{"compound": "Ba2CaPd3Bi4", "space_group": "P-4m2", "system": "neutral Ba vacancy, 30-atom cell", "method": "LDA", "density of states within about 0.4 eV of the Fermi energy [states/eV per atom]": 0.521}
{"compound": "Ca2 Ga1 Ge4 Ni3", "space_group": "P4̄m2", "system": "neutral Va_Ni defect (4-fold site), supercell of 30 atoms", "method": "r²SCAN", "density of states within about 0.4 eV of the Fermi energy [states/eV per atom]": 0.407}
{"compound": "Zr2InS4", "space_group": "P2/m", "system": "neutral In interstitial, 28-atom cell", "method": "MS1", "density of states within about 0.4 eV of the Fermi energy [states/eV per atom]": 0.345}
{"compound": "Cu1 Ga1 Pd6", "space_group": "P4/mmm", "system": "neutral Nᵢ defect, supercell of 32 atoms", "method": "r²SCAN", "remark": "doubtful: the cells may differ in a second way, such as a distortion that only some of them made, so their differences needn't come from the stated change", "density of states within about 0.4 eV of the Fermi energy [states/eV per atom]": 0.797}
{"compound": "Ba4 O10 Ru3", "space_group": "Cmce", "system": "Bi_Ru defect (site 1 of 2), 1/6 substitution", "method": "r²SCAN", "density of states within about 0.4 eV of the Fermi energy [states/eV per atom]": 0.256, "degree of spin polarisation around E_F [%]": -66.27, "net spin magnetisation per cell [μB]": 9, "largest atomic spin magnetic moment [μB]": 1.443}
{"compound": "C1 Fe1 Ga1 Mn2", "space_group": "P4/mmm", "system": "neutral Va_Fe defect, supercell of 30 atoms", "method": "PBEsol", "density of states within about 0.4 eV of the Fermi energy [states/eV per atom]": 0.827, "degree of spin polarisation around E_F [%]": -30.49, "net spin magnetisation per cell [μB]": 21.15, "largest atomic spin magnetic moment [μB]": 1.459}
{"compound": "Co2 Ni5 Pt5", "space_group": "C2/m", "system": "Ag_Pt defect (next to 8 Ni and 4 Pt), 1/15 substitution", "method": "PBEsol", "density of states within about 0.4 eV of the Fermi energy [states/eV per atom]": 1.285, "degree of spin polarisation around E_F [%]": -40.04, "net spin magnetisation per cell [μB]": 24.91, "largest atomic spin magnetic moment [μB]": 1.895}
{"compound": "Ag1 Ca2 Pd3", "space_group": "R3̄m", "method": "PBEsol", "density of states within about 0.4 eV of the Fermi energy [states/eV per atom]": 0.424}